MoTe$_{2}$ [P$\bar{6}$m2], at T = 600 K
functional: r²SCAN+rVV10
median velocity of phonons carrying heat along the worst-conducting direction: 1.2 km s⁻¹
κ-weighted median phonon lifetime for transport along the least conductive direction: 54 ps

CaAl2Si2-type BaCd$_{2}$As$_{2}$, positive charge carriers (holes)
functional: HSE06 + SOC
(PF/τ)_max (300 K, abs(S) ≥ 100 μV/K): 4.9 ×10¹⁰ W/(m K² s)
(PF/τ)_max (600 K, abs(S) ≥ 100 μV/K): 19 ×10¹⁰ W/(m K² s)
(PF/τ)_max (900 K, abs(S) ≥ 100 μV/K): 45 ×10¹⁰ W/(m K² s)

Ba$_{3}$NbAs$_{3}$O [Pnma]
functional: r²SCAN+rVV10 and r²SCAN
position of the strongest infrared absorption band: 653 cm-1
absolute infrared intensity of the most intense band: 764 km/mol
total integrated IR intensity: 2702 km/mol
highest polar longitudinal optical phonon frequency: 673 cm-1

BaVOF$_{4}$ [Fdd2]
functional: r²SCAN+U
pressure coefficient of the highest-frequency mode: 4.3 cm-1/GPa
Grueneisen coefficient of the highest-lying vibrational mode: 0.23
lowest mode Grüneisen parameter γ$_{i}$, excluding modes below 50 cm-1: -2.3
B: 53 GPa